{"formula": "free-standing (100) slab of antipolar orthorhombic (Pbca) HfO2 with 6 cation layers", "case": "orientation given for a 10.0 × 5.2 × 5.0 Å bulk cell, each surface carrying 2 adsorbed H2O per 26 Å²", "xc": "one-shot HSE06 on r2SCAN+rVV10 orbitals and geometries", "remark": "not checked against measurements; sensitive to the arrangement of H", "shift in bulk-based ionization potential from the bare-slab value (averaged over both surfaces) [eV]": -0.60}
{"formula": "unsupported (010) nanosheet comprising 6 cationic layers of orthorhombic Pca21-ZrO2", "case": "c as the polar axis, uptake of 3 H2O per surface in a 27 Å² cell", "xc": "one-shot HSE06 on r2SCAN+rVV10 orbitals and geometries", "remark": "not checked against measurements; some molecules are loosely bound and turn easily; sensitive to the arrangement of H", "shift in bulk-based ionization potential from the bare-slab value (averaged over both surfaces) [eV]": -1.29}
{"formula": "m-Hf0.5Zr0.5O2 (111) slab in vacuum (P21/c, 5 cation layers)", "case": "Hf/Zr in alternate layers, double-sided adsorption, 1 HF per side, cell area 49 Å²", "xc": "one-shot HSE06 on r2SCAN+rVV10 orbitals and geometries", "remark": "not checked against measurements; sensitive to the arrangement of H", "shift in bulk-based ionization potential from the bare-slab value (averaged over both surfaces) [eV]": 0.41}